DFT results

- V-Au compound VAu$_2$ (space group Cmcm), biaxial ε$_∥$ = -1.5%, (001) plane: MS-PBEl mean density of states in a window of roughly ±0.4 eV centred on E$_F$ 0.534 states/eV per atom, maximum local spin moment 1.999 μ_B
- Sn$_3$Sb$_2$Se$_6$ (space group P-31m), sheared by +1.5% between the [11-20] and [0001] axes: DFT-HSE06 mean density of states in a window of roughly ±0.4 eV centred on E$_F$ 0.096 states/eV per atom
- Mn-Fe-Co-Ga compound MnFeCo$_4$Ga$_2$ (space group R3m), R3m chemical order, 75% hetero-pairs: DFT-r2SCAN mean density of states in a window of roughly ±0.4 eV centred on E$_F$ 0.628 states/eV per atom, spin polarization P close to the Fermi level -18.94 %, maximum local spin moment 3.224 μ_B, E$_{rel}$ (reference: R-3m ordering, 100% unlike pairs) 20.40 meV atom⁻¹
- Ga$_7$P$_2$Bi$_4$Sb (space group R3m): MS0 mean density of states in a window of roughly ±0.4 eV centred on E$_F$ 0.103 states/eV per atom